Nb₂WMo₂ in R3̄m, rhombohedral, (0001) in-plane biaxial strain of -2% by DFT-r2SCAN (remark: doubtful) → E_strained − E_unstrained 12.38 meV per atom
GaAl2P2As in Imm2, +1.5% shear strain between [001] and [100] by CHGNet 0.3.0+D3(BJ) (machine-learned potential) → E_strained − E_unstrained 0.320 meV per atom, σ_shear 0.193 GPa
γ-WO₃, +2% axial strain in the [010] direction by PET-MAD-S 1.6 (machine-learned potential) → E_strained − E_unstrained 1.343 meV per atom, applied uniaxial stress (σ > 0 for tension) 1.078 GPa
WSnO₄ in P4/mmm, tetragonal, (110) plane strained biaxially by +2.4%, remaining dimensions unchanged by DFT-PBE (remark: doubtful) → E_strained − E_unstrained 19.10 meV per atom